Computed values

the gas-phase insertion HfF4 + GeH2 → Hf(GeH2F)F3; ωB97X-D3(BJ); Hf-F distance (reacting bond in the first reactant) 1.90 Å; Hf-F Mayer bond order (reacting bond in the first reactant) 0.98; Hirshfeld charge on the Hf in the first reactant 1.07 e
pre-reactive complex in the gas-phase reaction of HfF4 with (CH3)2NNH2 forming Hf(CH3N(CH3)NH)F3 and HF, singlet spin state; ωB97X-D3(BJ); Hf-F distance (bond that the reaction breaks) 1.97 Å; Hf-F Mayer bond order (bond that the reaction breaks) 0.81; H-N distance (bond that the reaction breaks) 1.01 Å; H-N Mayer bond order (bond that the reaction breaks) 0.95; Hf-N distance (bond that the reaction forms) 2.37 Å; Hf-N Mayer bond order (bond that the reaction forms) 0.57